Sr2AgAuBi2 (P-6m2) by r²SCAN+rVV10 -> bulk modulus 46 GPa
WFe₄Al₃ (P4/mmm, no. 123) by DFT (r2SCAN) -> mean Bader basin volume (W) 15.9 Å³, mean Bader basin volume (Fe) 16.0 Å³, mean Bader basin volume (Al) 7.4 Å³
Pd₁₅InBi₄ (P4/mmm, no. 123) by DFT (r2SCAN) -> mean Bader charge (Pd) -0.23 e, mean Bader charge (In) 0.82 e, mean Bader charge (Bi) 0.67 e
Na₃Li₃CoBr₈ (R3̄m, no. 166) by r²SCAN+U+rVV10 -> net moment 0.00 μB per atom
Sc2MnGeSi (C2/m) by DFT (r2SCAN) -> energy of formation -0.78 eV per atom
KMg₂Cd₂As₃ (R3̄m, no. 166) by hybrid DFT (HSE06) -> calculated least direct gap 0.88 eV, calculated band gap with spin-orbit coupling 0.79 eV
RbDy(CO3)2 (C2/c) by DFT (r2SCAN) (remark: 4f levels left out) -> energy above hull 0.0 meV/atom, density 4.54 g/cm³
C₁₀H₁₄N₂O₈P₂Zn₂ (P2₁/c, no. 14) by r²SCAN+rVV10 -> nearest neighbours (H–O) 0.97 Å, nearest neighbours (H–C) 1.08 Å, nearest neighbours (N–C) 1.34 Å, nearest neighbours (C–C) 1.38 Å, nearest neighbours (H–P) 1.40 Å, nearest neighbours (P–O) 1.52 Å
Ba₂Zr₆BBr₁₇ (I4/m, no. 87) by r²SCAN+rVV10 -> mean Bader basin volume (Ba) 28.7 Å³, mean Bader basin volume (Zr) 14.0 Å³, mean Bader basin volume (B) 17.2 Å³, mean Bader basin volume (Br) 34.5 Å³
C₂H₇ClN₄S (P2₁/c, no. 14) by r²SCAN+rVV10 -> energy of formation -0.35 eV per atom
Pd₅Zn₂In (Pbam, no. 55) by DFT (r2SCAN) -> states at the Fermi level per eV per atom of its element (Pd 4d) 0.18, states at the Fermi level per eV per atom of its element (Zn 3d) 0.009, states at the Fermi level per eV per atom of its element (In 5s) 0.046, states at the Fermi level per eV per atom of its element (In 5p) 0.41
Ba4MgGe2N6 (Fddd) by DFT (r2SCAN) -> electron mass (along a) 0.41 m_e, electron mass (along c) 0.53 m_e, electron mass (along b) 0.77 m_e